* Pb3 S8 Zr1, free-standing 2D crystal: PBE+rVV10L electron affinity (EA) 6.57 eV
* B1 N2 Sb1 (P-6m2), fixed AlBN2 cell: DFT-LDA (remark: doubtful) Fermi-surface average of vF 4.173 10⁵ m/s